Computed values

crystal & system & theory & remark & result \\
\hline
amorphous InGaO_x (In/Ga = 1/2) & O atom (neighbours Ga at 1.85 Å (which has 4 O), Ga at 1.87 Å (4 O), In at 2.37 Å (5 O); 2.79 Å from the defect) at an O vacancy (charge +1; the missing O was bonded to 1 In and 2 Ga; nearest metals Ga at 1.6 Å, In at 1.8 Å, Ga at 2.6 Å, Ga at 3.3 Å and In at 3.4 Å) & LAK on r2SCAN geometries & a learned potential made the glass; this form is never the stable one in HSE06 & s-projected atomic spin population (PAW sphere) 0.008 electrons; on-site p spin magnetisation within the PAW radius 0.051 electrons \\
substitutional N on an O site near the amorphous Al2O3/amorphous InGa3Zn2O8 interface & distance to interface 1 = 1.1 Å, in a-InGa3Zn2O8, nearest neighbors 2 × Ga, 1 × In & TASK & one site in one model; the glass itself may hold the carrier; includes a wider rearrangement of the stack; not converged with the cell's size; an unsure charge correction; its depth differs with its charge; the same calculation in HSE06 missed its lab check & defect level (+5/+4) above EV of a-InGa3Zn2O8 0.53 eV; defect level (+4/+3) above EV of a-InGa3Zn2O8 0.70 eV \\
Ag segregant at the O-terminated Cu(111)/α-Al2O3(0001) coincidence interface & solute coverage 1 atom per 0.72 nm², 13:4 coincidence cell, 13.9° rotation, Al2O3 strained -4.2% and -4.2% & DFT-r2SCAN & not checked against measurements; an idealized interface, with no sites tried inside the Al2O3; the host has moments that may be an artifact; the conductor would break within itself first; the fracture surfaces are metastable; the bare oxygen-rich face may have a lower form & solute free-surface segregation energy, Cu fracture surface vs bulk Cu substitutional site (negative if favourable) -1.01 eV \\
In-Ga-Zn oxide (amorphous, 2:1:2 metal atomic ratio) & O atom (bonded to 1 In, 2 Ga and 1 Zn; 2.68 Å from the defect) at interstitial H (charge -1; as H on metal; nearest metals Zn at 1.7 Å, Zn at 1.8 Å, In at 3.0 Å, Ga at 3.0 Å and In at 3.2 Å) & HSE06 on r2SCAN geometries & such values missed their lab check; a learned potential made the glass; usually not the lowest form at this charge & ¹⁷O C_Q -2.25 MHz \\
N on O's site in amorphous In-Ga-Zn oxide (In:Ga:Zn = 2:3:1) & at an O site originally bonded to Ga at 1.98 Å, In at 2.14 Å, In at 2.20 Å, In at 2.28 Å & DFT-HSE06 & a learned potential made the glass; not checked against measurements, and a related check on crystals missed; a single hole may be bound too weakly; one site in one model & donor level (+1/0) below Ec -0.43 eV; donor level (+1/0) above Ev 2.89 eV \\
O interstitial in a stack of monoclinic HfO2(010) between two TiN(001) electrodes with 7.5 more O per nm² & at a distance of 5.5 Å from the surface atomic plane of the electrode at interface 1, within monoclinic HfO2, areal concentration 9.4×10¹³ cm⁻² & DFT-HSE06 & one site in one model; includes a wider rearrangement of the stack; a lone defect's would differ; far spins add noise; only one void was searched; not checked against measurements & E_f at the electrode's EF (O2 molecule reference) -0.54 eV \\
silicon vacancy (V_Si) in the vicinity of the Si(001)-HfO2 interface & 3.0 Å into the Si from interface 2, the lower (001) face of Si against HfO2, at a site bonded to 4 Si & HISS & one site in one model; a nearby site is lower; a lower state of another sort isn't counted; not converged with the cell's size; a broken-symmetry spin state; the same calculation in HSE06 missed its lab check & thermodynamic charge-state transition energy (+1/0) from the top of the silicon valence band 0.38 eV \\
AlSb & Ta replacing Al, neutral defect with 2 unpaired electrons, concentration 1 × 10²⁰ cm⁻³ & r2SCAN + T-matrix and Boltzmann transport & this method missed its lab check; leaves out scattering by the defect's spin or reorientation & mean phonon-defect scattering rate at 0.5 THz (force-constant perturbation only) 0.049 ns⁻¹; mean phonon-defect scattering rate at 1 THz (force-constant perturbation only) 1.1 ns⁻¹; mean phonon-defect scattering rate at 1.5 THz (force-constant perturbation only) 12 ns⁻¹; mean phonon-defect scattering rate at 2 THz (force-constant perturbation only) 32 ns⁻¹; mean phonon-defect scattering rate at 3 THz (force-constant perturbation only) 25 ns⁻¹ \\
reaction RhCp(CO)2* → Rh(CO)2* + (Cp)* on Rh(211) precovered with 1.7 (Cp) per nm² & A = 1.78 nm² & r2SCAN+rVV10//rev-vdW-DF2 & the same calculation in rev-vdW-DF2 missed its lab check on clean surfaces' barriers; the layer rearranges into a higher form than its reference, and a lower one may exist; the search may have missed a lower arrangement of the layer; the slab's lower magnetic state isn't used; the clean surface's value is doubtful & change in transition-state energy from the clean surface, with both energies relative to the gas 0.71 eV \\
aqueous [Al(C8H4O4)(H2O)4]⁺ & octahedral, singlet, ligand bound by 2 carboxyl O; ligand, in any protonation state: phthalate & ωB97M-V/SMD//B3LYP-D4 with 12 explicit outer waters & - & combined IAO charge of all outer-sphere H2O molecules 0.49 e \\
beta-Ga2O3 & Be replacing Ga, charge +1, spin 1, on the Ga site with 4 O at a mean 1.84 Å, about C1 symmetry, nucleus: Ga with 6 O at 1.92 to 2.15 Å, 2.15 Å from the atom with the most spin, mean of 2 alike & DFT-HSE06 & a lower, rearranged state exists; the isotropic part lacks core polarization & smallest-magnitude principal value of the ⁶⁹Ga hyperfine tensor -18.7 MHz; ⁶⁹Ga A-tensor eigenvalue of intermediate magnitude -19.0 MHz; ⁶⁹Ga A-tensor eigenvalue of largest magnitude -19.5 MHz \\
In-Ga-Zn oxide (amorphous, 4:2:3 metal atomic ratio) & O atom (bonded to 2 In and 1 Ga; to 1 In, 1 Ga and 1 Zn without the defect; 3.29 Å from the defect) at an O vacancy (charge +2; the missing O was bonded to 1 In, 1 Ga and 1 Zn; nearest metals In at 2.3 Å, Zn at 2.7 Å, Zn at 2.7 Å, Ga at 3.2 Å and Ga at 3.4 Å) & DFT-r2SCAN & such values missed their lab check; a learned potential made the glass; includes a lasting rearrangement of the glass & ¹⁷O C_Q 5.42 MHz; ηQ 0.50 \\